Task: estimate the r²SCAN+rVV10 result for MgCd4Se5 (space group No. 160) (at 300 K).
Answer: ω at 50% κ_ph accumulation (100 nm grains) 41 cm⁻¹ and ω at 90% κ_ph accumulation (100 nm grains) 101 cm⁻¹

Q: What does r²SCAN+rVV10 give for orthorhombic SiP2 (space group No. 55) (at 300 K)?
A: The ω at 50% κ_ph accumulation (100 nm grains) is 112 cm⁻¹ and the ω at 90% κ_ph accumulation (100 nm grains) is 210 cm⁻¹.

Task: estimate the r²SCAN+rVV10 result for LaCuTe2 (space group No. 10) (at 300 K).
Answer: ω at 50% κ_ph accumulation (100 nm grains) 40 cm⁻¹ and ω at 90% κ_ph accumulation (100 nm grains) 95 cm⁻¹

Q: What does r²SCAN+rVV10 give for Ca2SiSe4 (space group No. 40) (at 300 K)?
A: The ω at 50% κ_ph accumulation (100 nm grains) is 59 cm⁻¹ and the ω at 90% κ_ph accumulation (100 nm grains) is 226 cm⁻¹.